- bare cubic TaN(100), distorted, surface Ta atom (bonded to 5 N, and to F of the adsorbate; 0.7 Å below the adsorbate-free surface's top heavy atom; one of 4 alike) beside reacted octafluorocyclobutane (split into C4F6 (on Ta) and 2 × F (on Ta)), coverage 0.65 per nm²: RPBE ΔSCF on r²SCAN+rVV10 geometries (remark: its lab check passed, but had no case like this; the thin slab distorts; the surface is metastable, as it has a lower form; the slab is probably too thin, so it may be 0.4 eV off; other products may be lower) core-level Ta 4f7/2 binding-energy shift (relative to the substrate's own line) 0.02 eV